First-principles data

DFT (r2SCAN) run on zinc monoxide, Nb-on-Zn substitution (Nb_{Zn}), net charge +3 e (remark: such values missed their lab check, which had only other elements) finished: initial-state Zn 2p core-level binding-energy shift relative to the perfect crystal, averaged over 3 atoms 3.2 Å from the defect center = 1.65 eV, initial-state Zn 2p core-level binding-energy shift relative to the perfect crystal, averaged over 7 atoms 3.4 Å from the defect center = 1.39 eV, Zn 2p binding energy shift relative to defect-free bulk in the initial-state approximation (single atom 5.4 Å from the defect centre) = 1.82 eV